Computed values

| Crystal | Symmetry | System | Functional | Remark | Isotropic hyperfine constant a_iso of ¹³⁹La [MHz] | Anisotropic ¹³⁹La hyperfine coupling constant b (A∥ = a + 2b) [MHz] |
|---|---|---|---|---|---|---|
| A-type La2O3 | - | complex of a substitutional zirconium impurity at the lanthanum site and an oxygen vacancy, charge 0, spin 1/2, on the O site with 4 La at a mean 2.39 Å, about Cs symmetry, nucleus: La with 6 O at 2.37 to 2.78 Å, 3.51 Å from the atom with the most spin, mean of 2 alike | HSE06 | hardly checked against measurements for such a metal; this charge is never the stable one; the orbital term is left out, and may be large; the isotropic part lacks core polarization | 30.3 | -5.31 |
| HfZrO4 | Pc | La on Hf's site next to W on Hf's site, polar orthorhombic phase, Hf and Zr in alternate (001) planes, charge -2, spin 3/2, about C1 symmetry, nucleus: La with 8 O at 2.23 to 3.00 Å, part of the defect, 3.44 Å from the atom with the most spin | HSE06 | hardly checked against measurements for such a metal; the isotropic part lacks core polarization | -0.91 | -0.18 |